Formula; Case; Theory; Remark; BE(Ru 3d5/2) relative to the Fermi edge with single-line experimental calibration [eV]; Ru 3d5/2 CLS relative to the substrate component [eV]
bare Ru(0001) slab; "surface Ru atom (bonded to 9 Ru, and to 2 C of the adsorbate; 0.1 Å above the adsorbate-free surface's top heavy atom) beside intact adsorbed Pt(MeCp)Me3, 0.99 nm⁻² coverage"; RPBE ΔSCF on r2SCAN+rVV10 geometries; "its lab check passed, but had no case like this; partly dissociated, with a bond stretched by over 18%; at best metastable, as a reacted form is lower"; 279.77; -0.23